Computed values

1. hexagonal Hf (#194), silver impurity atoms dissolved: optB86b-vdW on r²SCAN geometries (remark: the same calculation in r2SCAN missed its lab check; this route is in doubt) activation energy for interstitial diffusion at equilibrium, referenced to the most stable site 3.34 eV
2. exchange reaction MoBr4(g) + Al(CH3)3(g) → Mo(CH3)Br3(g) + Al(CH3)2Br(g): PW6B95-D3(BJ)//ωB97X-D3(BJ) (remark: not checked against measurements) 298 K reaction enthalpy -44.7 kJ/mol
3. Si vacancy defect near the (001) Si/Si4O5N2 interface, 2.1 Å into the Si from interface 1, Si coordination 4: HISS (remark: one site in one model; one charge is only metastable; the same calculation in HSE06 missed its lab check) E_t − E_v (+2/+1), Si -0.05 eV, E_t − E_v (-1/-2), Si 1.84 eV
4. gas-phase protolysis TiCpCl3 + CH3OH → Ti(CH3O)Cl3 + CpH: ωB97X-D3(BJ) entropy of reaction at 298 K and 1 bar 15.9 J/(mol K), reaction zero-point energy change ΔE_ZPE -5.5 kJ/mol